Computed values

| Compound | Symmetry | Case | Theory | Remark | Result |
|---|---|---|---|---|---|
| RuCuGaAl intermetallic | F-43m | on the lattice of RuPdGaAl | DFT (PBEsol) | - | density of states within about 0.2 eV of the Fermi level 0.453 states/eV per atom; mean Fermi velocity 6.319 10⁵ m/s; Drude plasma energy (mean over directions) 6.298 eV; resistivity times mean free path, ρλ (mean over directions) 8.978 10⁻¹⁶ Ω m² |
| RuRh2Ag intermetallic | P4/mmm | - | DFT (PBEsol) | - | density of states within about 0.2 eV of the Fermi level 0.889 states/eV per atom; mean Fermi velocity 4.660 10⁵ m/s; shear modulus (Hill average) 118.8 GPa; Young's modulus (Hill average) 304.4 GPa; elastic constant C11 465.7 GPa; elastic constant C12 96.77 GPa |
| WSi3C4 | Amm2 | -4.5% biaxial strain in the (001) plane | rSCAN | - | density of states within about 0.2 eV of the Fermi level 0.176 states/eV per atom |
| Cd3Cu intermetallic | Pmm2 | on the lattice of Ag3Cu | r2SCAN+D4 | - | density of states within about 0.2 eV of the Fermi level 0.215 states/eV per atom |
| RhPt2Sn2 intermetallic | P-3m1 | on the lattice of RhPt2Ga2 | HSE06 hybrid DFT | - | density of states within about 0.2 eV of the Fermi level 0.439 states/eV per atom |
| TiPdAl intermetallic | P6_3/mmc | +2% biaxial strain in the (0001) plane | r2SCAN meta-GGA | - | density of states within about 0.2 eV of the Fermi level 0.650 states/eV per atom; energy relative to the unstrained cell 9.577 meV/atom; mean in-plane stress, positive in tension 5.303 GPa |
| TiNiPt5 intermetallic | P4/mmm | - | r2SCAN meta-GGA | - | density of states within about 0.2 eV of the Fermi level 0.951 states/eV per atom; spin polarisation near the Fermi level -42.46 %; largest spin moment on one atom 1.170 μB |
| SrAl2PtPb intermetallic | I4mm | - | r2SCAN meta-GGA | - | density of states within about 0.2 eV of the Fermi level 0.312 states/eV per atom |
| Y4Se3S | Pm-3m | - | DFT (PBEsol) | doubtful: the k-mesh, or the interpolation on it, may be too coarse | density of states within about 0.2 eV of the Fermi level 0.448 states/eV per atom |
| Hf5Ga2C3 (hafnium gallium carbide) | R-3m | at 4 GPa | DFT (PBEsol) | - | density of states within about 0.2 eV of the Fermi level 0.236 states/eV per atom |
| Y2SiSe | P4/mmm | on the lattice of Sc2SiSe | HISS+SOC | - | density of states within about 0.2 eV of the Fermi level 0.137 states/eV per atom |
| LuGeS | P4/nmm | - | optB88-vdW | - | density of states within about 0.2 eV of the Fermi level 0.304 states/eV per atom |
| Ti3In intermetallic | I4/mmm | - | HSE06 hybrid DFT | - | density of states within about 0.2 eV of the Fermi level 0.562 states/eV per atom; mean Fermi velocity 3.838 10⁵ m/s |
| YGa2Si2 (yttrium gallium silicide) | C2/m | - | LDA+SOC | - | density of states within about 0.2 eV of the Fermi level 0.437 states/eV per atom |
| Sm2SbO2 | I4/mmm | - | PBEsol+SOC | - | density of states within about 0.2 eV of the Fermi level 3.008 states/eV per atom; largest spin moment on one atom 5.070 μB; largest orbital moment on one atom, in size 2.103 μB |
| Al3BP3Sb | P3m1 | - | BLYP | - | density of states within about 0.2 eV of the Fermi level 0.094 states/eV per atom |
| TiCu2 intermetallic | Cmcm | - | OFR2 | - | density of states within about 0.2 eV of the Fermi level 0.528 states/eV per atom |
| CsRbCd2Sb2 (cesium rubidium cadmium antimonide) | P4mm | - | DFT (PBEsol) | - | density of states within about 0.2 eV of the Fermi level 0.093 states/eV per atom; shear modulus (Hill average) 10.44 GPa; Young's modulus (Hill average) 26.71 GPa; elastic constant C11 43.86 GPa; elastic constant C12 10.48 GPa; elastic constant C13 12.70 GPa |
| HfNiBi intermetallic | F-43m | -1.5% biaxial strain in the (110) plane | HSE06 hybrid DFT | - | density of states within about 0.2 eV of the Fermi level 0.431 states/eV per atom; mean Fermi velocity 6.444 10⁵ m/s; energy relative to the unstrained cell 4.695 meV/atom; mean in-plane stress, positive in tension -2.709 GPa |
| TiCuAl4 intermetallic | I4/mmm | - | OFR2 | - | density of states within about 0.2 eV of the Fermi level 0.883 states/eV per atom |
| NbCoSi | P4/nmm | - | r2SCAN meta-GGA | - | density of states within about 0.2 eV of the Fermi level 0.456 states/eV per atom; Drude plasma energy (mean over directions) 2.702 eV; Drude plasma energy (in the basal plane) 2.848 eV; Drude plasma energy (along c) 2.383 eV; resistivity times mean free path, ρλ (mean over directions) 22.16 10⁻¹⁶ Ω m²; resistivity times mean free path, ρλ (in the basal plane) 20.40 10⁻¹⁶ Ω m² |
| Ga2At3 | I41/amd | - | PBEsol+SOC | doubtful | density of states within about 0.2 eV of the Fermi level 0.190 states/eV per atom |
| Nb3Ir2NiZnAl2 | Amm2 | - | HSE06 hybrid DFT | - | density of states within about 0.2 eV of the Fermi level 0.278 states/eV per atom |
| B19 TiAu | - | +1.5% biaxial strain in the (001) plane, other dimensions held | HSE06 hybrid DFT | doubtful: the average over energy may be far from the value at the Fermi level itself, and can even change the other way | density of states within about 0.2 eV of the Fermi level 0.509 states/eV per atom |
| YTi2Rh3 intermetallic | P4/mmm | on the lattice of YHf2Rh3 | DFT-LDA | doubtful | density of states within about 0.2 eV of the Fermi level 0.861 states/eV per atom |
| Ti3IrGa5 intermetallic | P-62m | - | HSE06 hybrid DFT | - | density of states within about 0.2 eV of the Fermi level 0.441 states/eV per atom |
| NiIn2 intermetallic | Fm-3m | -1% biaxial strain in the (001) plane | HSE06 hybrid DFT | - | density of states within about 0.2 eV of the Fermi level 0.344 states/eV per atom; mean Fermi velocity 12.53 10⁵ m/s; energy relative to the unstrained cell 2.458 meV/atom; mean in-plane stress, positive in tension -2.057 GPa |
| NbRuNiAl intermetallic | F-43m | - | WC | - | density of states within about 0.2 eV of the Fermi level 0.991 states/eV per atom; mean Fermi velocity 2.836 10⁵ m/s |
| TaFeIr2 | I-4m2 | on the lattice of CrFeIr2 | DFT (PBEsol) | - | density of states within about 0.2 eV of the Fermi level 0.736 states/eV per atom; mean Fermi velocity 3.854 10⁵ m/s; largest spin moment on one atom 0.000 μB |
| SrAg2Zn2 intermetallic | I4/mmm | - | PBEsol+U | - | density of states within about 0.2 eV of the Fermi level 0.448 states/eV per atom |
| LaCuAlSi2 (lanthanum copper aluminum silicide) | I-4m2 | - | r2SCAN meta-GGA | - | density of states within about 0.2 eV of the Fermi level 0.398 states/eV per atom; Drude plasma energy (mean over directions) 4.791 eV; Drude plasma energy (in the basal plane) 3.761 eV; Drude plasma energy (along c) 6.370 eV; resistivity times mean free path, ρλ (mean over directions) 14.41 10⁻¹⁶ Ω m²; resistivity times mean free path, ρλ (in the basal plane) 22.73 10⁻¹⁶ Ω m² |
| TiNbSb (titanium niobium antimonide) | I4mm | - | DFT-LDA | - | density of states within about 0.2 eV of the Fermi level 0.650 states/eV per atom; mean Fermi velocity 3.575 10⁵ m/s |